Simulation summary

## PSe2 (space group C2/m, monoclinic)
r²SCAN+rVV10 results
P–Se nearest-neighbor distance: 2.27 Å
distance between nearest selenium atoms: 2.37 Å

## SnGe(PO4)2 (space group C2/m)
r2SCAN meta-GGA results
formation energy relative to the convex hull: 37 meV/atom
cohesive energy: 5.11 eV atom⁻¹
density ρ: 4.31 g cm⁻³
formation energy E_f calculated with spin–orbit coupling (SOC): -2.052 eV atom⁻¹

## Ta5NbPt2 (space group P-4m2)
r2SCAN meta-GGA results
remark: metallic, and in good metals electrons carry most of the heat
K/μ: 2.23
longitudinal speed of sound: 4.75 km s⁻¹
shear sound velocity: 2.52 km s⁻¹
mean acoustic wave velocity: 2.81 km s⁻¹
Debye characteristic temperature: 324 K
minimum phonon thermal conductivity: 0.82 W/m·K

## HfMoAl (space group Pnma, orthorhombic)
r2SCAN meta-GGA results
ratio of absorption cross-section to particle volume for a small sphere suspended in water at wavelengths of 400 to 700 nm: 13 μm²/μm³
ratio of absorption cross-section to particle volume for a small sphere suspended in water at wavelengths of 700 to 1350 nm: 4.9 μm²/μm³

## wurtzite BeS (space group P63mc)
r2SCAN meta-GGA results
electric field gradient (EFG) Vzz at beryllium nuclei: 0.01 ×10²¹ V/m²
EFG asymmetry (Be): 0.00
absolute value of eQV_zz/h at the beryllium nucleus: 0.013 MHz
frequency of the uppermost Be NQR line: 0.006 MHz
electric field gradient (EFG) Vzz at sulfur nuclei: 0.44 ×10²¹ V/m²
EFG asymmetry (S): 0.00

## Ir3PtCu2B3 (space group Amm2, orthorhombic)
r2SCAN meta-GGA results
ρλ product along the least favorable axis: 30.8 ×10⁻¹⁶ Ω m²

## Ba2Pt3InGa4 (space group P-4m2, tetragonal)
r2SCAN meta-GGA results
shear modulus: 20.5 GPa
modulus of elasticity: 56.8 GPa
Poisson's ratio σ: 0.39
density ρ: 9.48 g cm⁻³
K: 82.3 GPa
universal anisotropy index (5G_V/GR + KV/KR − 6): 1.8

## Ca16Mg12Zn (space group Cm, monoclinic)
r2SCAN meta-GGA results
plasma frequency ωp: 2.09 eV
square root of the mean-square Fermi velocity: 2.61 ×10⁵ m/s
resistivity–mean free path product (ρλ): 31.8 ×10⁻¹⁶ Ω m²
minimum plasma frequency: 2.03 eV
maximum plasma frequency: 2.19 eV
ρλ product along the best axis: 29.0 ×10⁻¹⁶ Ω m²

## AuZn (space group I41/amd, tetragonal)
r2SCAN meta-GGA results
Au 5d electron count per atom (filled states): 9.8
occupied Au 5d band centre relative to EF: -5.11 eV
Zn 3d electron count per atom (filled states): 10
occupied Zn 3d band centre relative to EF: -7.82 eV

## Pb9TiO11 (space group P4, tetragonal)
r²SCAN+rVV10 results
shear modulus: 19.6 GPa
modulus of elasticity: 49.4 GPa
Poisson's ratio σ: 0.26
density ρ: 9.11 g cm⁻³
K: 16.8 GPa
universal anisotropy index (5G_V/GR + KV/KR − 6): 11

## Rb3LaBi2Te6 (space group C2/m, monoclinic)
r²SCAN+rVV10 results
formation energy relative to the convex hull: 7 meV/atom
cohesive energy: 3.30 eV atom⁻¹
density ρ: 5.59 g cm⁻³
formation energy E_f calculated with spin–orbit coupling (SOC): -1.013 eV atom⁻¹

## In2Ga6Sn (space group P-3m1, trigonal)
r2SCAN meta-GGA results
absolute value of eQV_zz/h at the gallium nucleus: 5.62 MHz
frequency of the uppermost Ga NQR line: 2.84 MHz
electric field gradient (EFG) Vzz at tin nuclei: -7.55 ×10²¹ V/m²
EFG asymmetry (Sn): 0.00